Computed values

We ran dielectric-dependent r²SCAN hybrid on r²SCAN geometries on the selenium vacancy in the core of the 30° Se-core Shockley partial in ZnSe (F4̄3m) (b = (1/6)⟨112⟩, line along ⟨110⟩, gliding on (111), most stable core structure found, 16.0 Å of dislocation line per defect) (remark: the same calculation in r2SCAN missed its lab check in Si; includes the potential of a charged line, which depends on the cell) and found that its binding energy to the dislocation (positive if they attract, charge +2) is 2.30 eV.
When the dissociation of adsorbed O₂ into 2 O adatoms on Rh(211) at an acetylacetonate coverage of 1.7 nm⁻² (1.78 nm² cell, acac: acetylacetonate) is calculated with optB88-vdW//rev-vdW-DF2 (remark: the same calculation in rev-vdW-DF2 missed its lab check on clean surfaces' barriers; any barrier to entering the layer is left out), the energy of the transition state relative to the gas-phase reactant is -2.15 eV.